Computed values

## indium gallium oxide (amorphous, 1 In per 2 Ga), In atom (bonded to 5 O and 1 H; to 6 O without the defect; 1.93 Å from the defect) at interstitial H (charge -1; as H on metal; nearest metals Ga at 1.7 Å, In at 1.9 Å, Ga at 3.0 Å, Ga at 3.3 Å and In at 3.3 Å)
r²SCAN results
remark: such values missed their lab check, which had only other elements; a learned potential made the glass; usually not the lowest form at this charge
¹¹⁵In quadrupolar coupling constant C_Q: -229 MHz
EFG asymmetry parameter η: 0.15

## gaseous H2S, name: hydrogen sulfide
binary-encounter-Bethe (BEB) theory on G0W0 levels//ωB97X-D3(BJ) results
remark: not checked against measurements
electron energy at which the ionization cross section peaks: 62 eV

## pseudomorphic Al0.25Ga0.75N on GaN(0001), N atom (bonded to 4 Ga at 1.98 to 2.13 Å and 1 Al at 2.21 Å; 4.9 Å from the defect's centre; 1.2 Å into the Al0.25Ga0.75N from the interface at the Ga face (0001) of GaN) at an N vacancy (charge +3; 6.1 Å into the Al0.25Ga0.75N from the interface at the Ga face (0001) of GaN) in a stack
HSE06 ΔSCF results
remark: atoms' shifts narrowly missed their lab check; one small model of the interface; the alloy is an ordered stand-in; includes this model's interface dipole
EB(N 1s) − ⟨EB⟩(N 1s inside defect-free GaN): 1.23 eV

## RuH₂(PF₃)₄* → RuH₂(PF₃)₃* + PF₃* on Al/Ru-terminated RuAl(110)
harmonic transition-state theory on RPBE//rev-vdW-DF2 results
remark: only an estimate, as no saddle converged
log10 kb (s⁻¹ per site, unit coverages) at 300 °C: -14.6
log₁₀ of the surface reaction probability per collision from the gas phase at 300 °C: -13.5

## α-AlF3(01-12) at its fivefold site, ligand transfer F* + HI → I* + HF, which hands I to a top Al atom (originally bonded to 5 F), 1.92 nm² cell
rev-vdW-DF2//r²SCAN+rVV10 results
remark: r2SCAN+rVV10 missed its lab check on barriers; a lower path may exist; no saddle was found
Ea from the adsorbed state: 1.24 eV

## Ga dangling-bond centre with two As and one O neighbours near the interface of Al₂O₃ and cation-terminated In₀.₅Ga₀.₅As(001), 0.5 Å into the In0.5Ga0.5As from interface 1, the upper cation-terminated (001) face of In0.5Ga0.5As against Al2O3, total charge 0, reaction: Ga-H + HF → Ga-F + H2
RPBE results
remark: one path at one site in one model; not checked against measurements
forward barrier height: 0.47 eV
activation energy for the reverse reaction, Ea,r: 0.99 eV
reaction energy: -0.52 eV

## gas-phase formation of GeBrCl₃ and HCl from GeCl₄ and HBr by protonolysis
PBE0-D3(BJ)//ωB97X-D3(BJ) results
remark: the same calculation in ωB97M-V missed its lab check on activation energies
ΔH‡ (298 K, singlet path, vs. separated reactants): 115.9 kJ mol⁻¹

## reaction Rh(MeCp)(chd)* → Rh(MeCp)* + chd* on Rh(100), chd: 1,3-cyclohexadiene
harmonic transition-state theory on RPBE//rev-vdW-DF2 results
remark: a ligand is bound by another atom than usual; an adsorbate's ring lies on the surface, and has nearly left its metal; the path may rise further; only an estimate, as no saddle converged
log10 kb (s⁻¹ per site, unit coverages) at 300 °C: -9.7